First-principles data

When ZnMgO2 in P3m1 ((0001) in-plane biaxial strain of +1.5%) is calculated with DFT-PBE, the strain energy is 2.796 meV/atom and the average in-plane stress (tensile positive) is 2.774 GPa. We ran MACE-MPA-0 (machine-learned potential) on NiCo2FeB4 in Pm ((100) in-plane biaxial strain of -1.5%) and found that its V/N is 7.7 Å³/atom. We ran DFT-HSE06 on ZnPb6Se7 in R-3m and found that its calculated band gap Eg is 0.42 eV. We ran GLLB-SC on SnSiO4 in Cmmm and found that its electron effective mass m* is 0.33 m₀. When HfPbLi2Se4 in Pmm2 is calculated with DFT-PBEsol, the distance from Se to its farthest first-shell neighbor is 2.879 Å. When AlB5As6 in Amm2 is calculated with MACE-MPA-0+D3(BJ) (machine-learned potential) (remark: doubtful: it relaxed to a cell whose proportions differ from the given one's by over 8%), the heat of formation is 0.51 eV atom⁻¹. We ran DFT-r2SCAN on SnNbSr2O6 in P4/mmm (remark: doubtful: it includes the strain energy of another functional's geometry) and found that its heat of formation is -2.73 eV atom⁻¹. We ran DFT-PBE on CuCo in P3m1 ((0001) in-plane biaxial strain of -1%) and found that its V/N is 11.3 Å³/atom.